First-principles data

crystal  symmetry  method  result
double perovskite BiLuSr2O6  -  G₀W₀@r²SCAN (with r²SCAN's spin-orbit coupling added)  calculated min. direct gap (G0W0, incl. SOC) 3.95 eV; calculated Eg,dir − Eg (G0W0+SOC) 0.20 eV
In3Sr7O2  I4/mmm, tetragonal  r²SCAN  ρ_calc 4.40 g/cm³; energy above the convex hull of competing phases 82 meV per atom; cohesive energy (E_coh) 3.35 eV per atom; DOS at the Fermi level 0.57 per eV per atom
Ni7PdSi8  P-1  r²SCAN  formation energy per atom -0.46 eV per atom
lithium calcium aluminium fluoride (LiCAF)  -  DD-RSH-CAM  calculated lowest direct band-to-band transition energy minus band gap in DD-RSH-CAM 0.05 eV